First-principles data

Cd3SSeTe (P3m1), -2% biaxial strain in the (11-20) plane | PET-OMAD-S (machine-learned potential) | volume 28.3 Å³ per atom
Be12Ta (I4/mmm) | WC | calculated band gap 0.00 eV [expt.: band gap = 0 eV (metallic, no gap)]
Bi2TiAlO6 (Fm-3m) | SevenNet-l3i5 (machine-learned potential) (remark: without LO-TO splitting) | top optical phonon 773 cm⁻¹
monoclinic indium monoselenide, +1.2% isotropic strain within the (001) plane | PET-MAD-S 1.6+D3(BJ) (machine-learned potential) | lowest optical phonon at the zone centre (negative if imaginary) 57.82 cm⁻¹
Ni2AuSn (Fm-3m) | DFT-LDA | elastic constant C44 76.71 GPa | Poisson's ratio (Hill average) 0.419
Pd4GeSi3 (Pm) | DFT (PBEsol) | density 8.109 g/cm³ | mean distance to the nearest neighbour 2.446 Å | lattice constant a 5.643 Å | lattice constant b 3.446 Å | lattice constant c 6.135 Å | β of the conventional cell 90.04 °
SnGeSeTe (Pm), +3.6% shear strain between [100] and [010] | rev-vdW-DF2 | calculated band gap 0.39 eV
BiSb (bismuth antimonide) (Fm-3m) | DFT (PBE) | shear modulus (Hill average) 26.72 GPa | Young's modulus (Hill average) 68.32 GPa | energy relative to the R3m structure 46.94 meV/atom